Computed values

When Ag substituting for Fe (site 2 of 4) in Fe13Ge3 (Pm-3m) (1 in 26) is calculated with DFT (PBEsol), the electronic density of states near the Fermi level (within about 0.4 eV) is 0.954 states/eV per atom, the degree of spin polarisation around EF is -7.85 %, the total spin moment per cell is 47.11 Bohr magnetons and the maximum spin magnetic moment on a single atom is 2.526 Bohr magnetons.
When AlCoFe7Nb3 (P3m1) is calculated with hybrid DFT (HSE06) (remark: not the ground state), the electronic density of states near the Fermi level (within about 0.4 eV) is 0.427 states/eV per atom, the degree of spin polarisation around EF is 24.70 % and the maximum spin magnetic moment on a single atom is 3.026 Bohr magnetons.
We ran hybrid DFT (HSE06) on Ca substituting for Sr in SrMg11Pt (C2/m) (1 in 4) and found that its electronic density of states near the Fermi level (within about 0.4 eV) is 0.427 states/eV per atom.
We ran MS-B86bl on Si_Al (11-fold site) in Al4Pt2Cr (C2/m) (1-in-24 replacement) and found that its electronic density of states near the Fermi level (within about 0.4 eV) is 0.187 states/eV per atom, its degree of spin polarisation around EF is -0.10 % and its maximum spin magnetic moment on a single atom is 3.049 Bohr magnetons.